Computed values

cubic indium sesquioxide, Si_In-O_i complex, charge +1, C1 symmetry, local vibrational mode: the 3rd highest of 5 found about its light atoms, mainly a stretch of O-Si by r²SCAN → angle of the mode eigenvector to a ⟨110⟩ axis at the defect's silicon atom 10 deg